Simulation summary

Compound; Space group; Theory; Magnetic moment [μB/atom]
O₃Ti₂; Cc; r2SCAN+U; 0.00